Mn₄CP (I422)
functional: GGA-PBEsol
bulk modulus B0: 298 GPa

La3LuS4F4 (Imm2)
functional: GGA-PBEsol
bulk modulus B0: 97 GPa

LiTiPdAl (F-43m)
functional: GGA-PBEsol
bulk modulus B0: 126 GPa

Y₂CS (P6₃/mmc)
functional: PET-MAD-S 1.6 (machine-learned potential)
bulk modulus B0: 100 GPa

La₃YP₄ (Pm-3m)
functional: GGA-PBEsol
bulk modulus B0: 80 GPa

Sr3SiO (Imma)
functional: MACE-MPA-0+D3(BJ) (machine-learned potential)
bulk modulus B0: 56 GPa

LiZrPdGa (F-43m)
functional: GGA-PBEsol
bulk modulus B0: 127 GPa

Hg₃ZnS₂Se₂ (Cmm2)
functional: GGA-PBEsol
bulk modulus B0: 59 GPa